Compound  System  Functional  Remark  Result
Ge(111), with one H on each top Ge atom  etch step (*Ge)SiH2Cl + H(g) → *Ge• + SiH3Cl(g) (H• breaking the last Si-Ge back bond, from the Si side), 1.25 nm² cell  HSE06-D3(BJ)//r²SCAN+rVV10 with a CCSD(T) cluster correction  this method missed its lab check on barriers; no saddle was found; semilocal DFT tends to lower or remove radicals' barriers  overall energy barrier, desorption included (largest energy rise from any state to any later state) 0.32 eV
N diffusing outward at the Ni(111) surface in the ferromagnetic state  2.1 N atoms/nm², from the most stable subsurface site within 2.15 Å of the surface to the most stable surface site  rev-vdW-DF2  this method missed its lab check  overall activation energy (no ZPE) 0.55 eV; ZPE(TS) − ZPE(IS) -0.03 eV; frequency prefactor evaluated at 300 °C 8.6e+12 s⁻¹
N diffusion into the Si-terminated hexagonal MoSi₂(101̄1) surface  most weakly bound N adatom at a coverage of 5.6 atoms/nm² (4 per cell), the rest remaining adsorbed, from its most stable surface site to its most stable subsurface site within 2.15 Å of the surface  rev-vdW-DF2  not checked against measurements; the layer reconstructs the surface, and other reconstructions may be lower; metastable, as a structure with another adatom moved lies lower; a whole plane shifted sideways, so it may depend on the slab's size; a lower route may have been missed; the saddle leads to a state with another adatom moved  overall activation energy (no ZPE) 1.45 eV; ZPE(TS) − ZPE(IS) -0.01 eV; frequency prefactor evaluated at 300 °C 6.8e+12 s⁻¹
inward diffusion of F at the Ni/Si-terminated NiSi(111) surface  axes b < a < c, the most weakly bound atom of an adsorbed layer of 5.2 F atoms/nm² (4 per cell), with the others left on the surface, from its most stable site up to 2.15 Å deep to that 2.15 to 4.3 Å deep  rev-vdW-DF2  not checked against measurements; metastable, as a structure with another adatom moved lies lower  overall activation energy (no ZPE) 0.40 eV; ZPE(TS) − ZPE(IS) -0.01 eV